First-principles data

At the r2SCAN ΔSCF on r2SCAN+rVV10 geometries level, an F atom (bonded to B) of intact adsorbed BF3 on HfO₂(001) (monoclinic, fluorinated, bridging F: 7.6 nm⁻²) (coverage 0.95 per nm²) (remark: not checked against measurements; one of several forms of this termination; the surface is metastable, as it has a lower form) shows a chemical shift ΔEb of the fluorine 1s binding energy relative to fluorine bonded to boron in BF₃ vapour of -2.82 eV, an initial-state term of ΔEB(F 1s) relative to F attached to B in BF₃ gas of -1.32 eV and a final-state component ΔE_final of the F 1s shift from F bonded to B in BF₃ gas of -1.50 eV.